{"compound": "orthorhombic CsPbCl₃", "space_group": "Pnma", "system": "wavelength: 430, thickness: 500, diameter: 20, bias: 1.2, gap: HSE06, bands: semilocal", "method": "a photodiode's simulation (drift-diffusion, with HSE06's gap and AMSET on r2SCAN's bands)", "photodetector bandwidth [GHz]": 13.33, "quantum efficiency under 430 nm illumination [%]": 99, "bandwidth-efficiency product (BEP) [GHz]": 13.15, "photodiode saturation current density [A/cm²]": 2876.2}
{"compound": "Ge₃Se₂", "space_group": "P-3m1", "method": "r2SCAN+rVV10", "ρ [g/cc]": 5.06, "energy relative to competing phases [meV atom⁻¹]": 110, "E_coh per atom [eV/atom]": 3.59, "density of states at the Fermi energy [per eV per atom]": 0.04}
{"compound": "RbLaIn4I8", "space_group": "Pnnm", "method": "r2SCAN+rVV10", "cell volume per atom [Å³ per atom]": 44.0}
{"compound": "intermetallic Ti₅CuBi₃", "space_group": "P6₃/mcm", "method": "Ziman's formula (on r2SCAN's electron-phonon coupling, with PBEsol's spin-orbit correction)", "phonon-limited TCR at 300 K (r2SCAN, including any SOC correction) [% per K]": 0.361}
{"compound": "Ba2AgP", "space_group": "Fm-3m", "system": "temperature: 600, bands: hse06, carriers: holes, doping: 19", "method": "perturbation theory (r2SCAN)", "optical dielectric constant (AMSET input)": 19.4}
{"compound": "Nb₃PoBr₃Cl₄", "space_group": "P3m1", "method": "r2SCAN+rVV10", "cell volume per atom [Å³ per atom]": 26.7}
{"compound": "Cr₄CN₃", "space_group": "P-6m2", "system": "(20-21) face", "method": "DFT-r2SCAN", "surface energy [J m⁻²]": 2.08}
{"compound": "LiGaO₂ (lithium gallium oxide)", "space_group": "Pmc2₁", "method": "a calculation of effective masses (r2SCAN on HSE06's structure, without spin-orbit coupling)", "m*_DOS,e [m₀]": 0.38, "valence-band DOS effective mass [m₀]": 4.49, "mean hole effective mass m_h* [m₀]": 2.79, "smallest vertical gap to the next band up among states near the conduction band edge [eV]": 2.99, "effective electron mass m_n* in the direction of lowest mass [m₀]": 0.34, "electron effective mass in the heaviest direction [m₀]": 0.44}
{"compound": "Tm₅Lu₃O₁₂ (thulium lutetium oxide)", "space_group": "R-3", "method": "DFT-r2SCAN", "E_form [eV/atom]": -3.96}
{"compound": "Sb₂O₂ClF", "space_group": "P-1", "method": "r2SCAN+rVV10", "E_form [eV/atom]": -1.62}
{"compound": "LiAg₂Sb (lithium silver antimonide)", "space_group": "I4/mmm", "method": "phonons alone in r2SCAN, at 300 K", "mean free path of conduction electrons at 300 K with the r2SCAN meta-GGA [nm]": 8.8}
{"compound": "RuCd₂Sb (ruthenium cadmium antimonide)", "space_group": "P4₂/mnm", "method": "DFT-r2SCAN", "cell volume per atom [Å³ per atom]": 22.5}